DFT results

crystal & symmetry & functional & DOS within ~0.2 eV of EF [states/eV per atom] \\
\hline
rhombohedral Nb6C3N & R3 & r2SCAN meta-GGA & 0.508 \\
trigonal Ta2N & P-31m & r2SCAN+SOC & 0.330 \\